{"compound": "CrAl₁₂ (001)", "space_group": "Im-3", "system": "7.5 Å slab", "method": "HSE06 hybrid DFT", "calculated Eg [eV]": 0.0}
{"compound": "Mg₃Pd₄Al₂", "space_group": "P-3m1", "system": "Ni atom occupying a Pd lattice site (8-fold site), 1 of 16 replaced", "method": "r2SCAN meta-GGA", "substitutional energy [eV]": 1.0}